Calculations on a neutral Si vacancy (next to 3 Co and 1 Ni) in HfCoNiSi3 (R3m) (24 atoms/cell) with r²SCAN yield a mean outward shift of the defect site's first shell of neighbours of -0.290 Å and a largest shift of a host atom of 1.097 Å.
With r²SCAN, we obtain for neutral Zn on the Fe site in Fe2ZnAl (P4/mmm) (32 atoms/cell) a mean outward shift of the defect site's first shell of neighbours of 0.023 Å and a largest shift of a host atom of 0.040 Å.
With r²SCAN, we obtain for a neutral Si vacancy in CaAu6Si2 (P4/mmm) (36-atom cell) a mean outward shift of the defect site's first shell of neighbours of -0.075 Å and a largest shift of a host atom of 0.105 Å.
With r²SCAN, we obtain for a neutral Y vacancy in Y2Pt2Bi (P4/mbm) (30 atoms/cell) a mean outward shift of the defect site's first shell of neighbours of 0.024 Å and a largest shift of a host atom of 0.163 Å.
With GGA-PBEsol, we obtain for a neutral Gd vacancy in GdCo2Si2 (I4/mmm) (40 atoms/cell) a mean outward shift of the defect site's first shell of neighbours of -0.017 Å and a largest shift of a host atom of 0.047 Å.
Calculations on a neutral Al vacancy in Pt2Al (I4/mmm) (27 atoms/cell) with r²SCAN yield a mean outward shift of the defect site's first shell of neighbours of -0.038 Å and a largest shift of a host atom of 0.146 Å.
Calculations on neutral Cu on the W site (14-fold site) in WCu4 (Pm) (30 atoms/cell) with r²SCAN yield a mean outward shift of the defect site's first shell of neighbours of -0.027 Å and a largest shift of a host atom of 0.112 Å.
Calculations on a neutral Zn vacancy (site 2 of 3) in PtZn3 (C2/m) (32 atoms/cell) with r²SCAN yield a mean outward shift of the defect site's first shell of neighbours of -0.049 Å and a largest shift of a host atom of 0.135 Å.
With r²SCAN, we obtain for neutral Nb on the Ti site in TiNb2Ru4Al (R-3m) (32 atoms/cell) a mean outward shift of the defect site's first shell of neighbours of 0.033 Å and a largest shift of a host atom of 0.034 Å.
Calculations on neutral Pd on the Fe site in Fe2Pd5Au (Pbam) (32 atoms/cell) with GGA-PBEsol yield a mean outward shift of the defect site's first shell of neighbours of 0.035 Å and a largest shift of a host atom of 0.051 Å.
With r²SCAN, we obtain for a neutral Te-on-Se antisite (site 1 of 4) in Cd6SSe4Te (Cm) (36-atom cell) a mean outward shift of the defect site's first shell of neighbours of 0.135 Å and a largest shift of a host atom of 0.150 Å.
With r²SCAN, we obtain for neutral Cu on the Al site in Zr3PdCu2Al3 (P31m) (27 atoms/cell) a mean outward shift of the defect site's first shell of neighbours of -0.016 Å and a largest shift of a host atom of 0.074 Å.